## Cu<sub>2</sub>SrGeS<sub>4</sub> (space group P3<sub>2</sub>21, no. 154)
HSE results
κ<sub>L</sub> along a at room temperature (HSE06, BTE): 1.38 W m⁻¹ K⁻¹
bb component of the lattice thermal conductivity tensor at room temperature (BTE with HSE06 force constants): 1.38 W m⁻¹ K⁻¹
component of the lattice thermal conductivity tensor along c at room temperature (DFT-HSE06, BTE): 1.22 W m⁻¹ K⁻¹
phonon mean free path at 50% cumulative lattice thermal conductivity at room temperature (BTE, HSE06): 31.5 nm
average isotopically pure lattice thermal conductivity at room temperature (BTE, HSE06): 1.33 W m⁻¹ K⁻¹
proportion of heat-carrying phonon scattering due to 4-phonon interactions at room temperature (Peierls-Boltzmann equation, HSE06 hybrid functional): 8.7 %

## Hg<sub>4</sub>MgTe<sub>5</sub> (space group I-4, no. 82)
r²SCAN+rVV10 results
magnetic moment: 0.00 μB/atom

## calcium ferrite-type Al<sub>2</sub>MgO<sub>4</sub> (space group Pnma, no. 62)
r²SCAN, of the electrons alone, at long wavelengths results
optical anisotropy Δn: 0.011
refr. index: 1.757
experiment: Al2MgO4 (cubic spinel, Fd-3m): refractive index 1.72 (ceramic)

## kagome Sn<sub>2</sub>Fe<sub>3</sub>
GGA-PBEsol results
average phonon-limited current spin polarization: 56 %
maximum spin polarization of the phonon-limited current over all directions: 76 %
magnitude of the mean phonon-limited current spin polarization: 56 %
e-ph-limited resistivity at room temperature, minimised over current direction: 46.35 μΩ cm

## K<sub>4</sub>GeSe<sub>4</sub> (space group Pnma, no. 62)
r²SCAN+rVV10 results
atomic volume: 32.4 Å3/atom

## Mo2N (space group I41/amd)
PBEsol, harmonic results
lowest non-acoustic phonon frequency at Γ using the PBEsol functional (negative values denote imaginary modes): -56 cm^-1
PBEsol wavenumber of the highest mode at q = 0 with no LO-TO correction: 642 cm^-1
lowest phonon frequency at cell-doubling q-points (PBEsol, negative if imaginary): -41 cm^-1
largest imaginary phonon frequency from PBEsol (shown as negative, 0 if none): -89 cm^-1
highest phonon frequency calculated with PBEsol: 652 cm^-1

## Ca<sub>2</sub>SiO<sub>4</sub> (space group P-3m1, no. 164)
HSE results
calculated E<sub>g</sub> (direct): 5.59 eV

## Cd3PI3 (space group Pm)
an optimally tuned hybrid with spin-orbit coupling results
calculated band gap: 2.59 eV

## takedaite (Ca<sub>3</sub>B<sub>2</sub>O<sub>6</sub>), temperature: 60
Boltzmann equation in r²SCAN results
directionally averaged lattice thermal conductivity κ<sub>L</sub> at 60 K from the r2SCAN phonon BTE: 7.56 W m⁻¹ K⁻¹
lattice thermal conductivity along the least conductive direction at 60 K (BTE, r2SCAN): 7.15 W m⁻¹ K⁻¹
lattice thermal conductivity anisotropy ratio κ<sub>max</sub>/κ<sub>min</sub> at 60 K (BTE, r2SCAN): 1.17
r2SCAN Boltzmann-equation mean phonon linewidth relative to frequency at 60 K: 0.75 %
proportion of κ<sub>L</sub> due to wave-like phonon tunnelling at 60 K (Boltzmann equation, r2SCAN): 1.98 %

## Y<sub>2</sub>SiTe (space group R-3m, no. 166)
r²SCAN results
G-modulus: 42 GPa
Young's modulus (Y): 102 GPa

## PbSe<sub>3</sub> (space group P2<sub>1</sub>/m, no. 11)
r²SCAN+rVV10 results
ρ: 6.08 g/cm^3
energy relative to the most stable decomposition products: 100 meV per atom
cohesive energy E<sub>c</sub>: 3.04 eV per atom

## Pd<sub>3</sub>BaGe (space group Imma, no. 74)
linear response in PBEsol results
dimensionless e-ph coupling constant: 0.36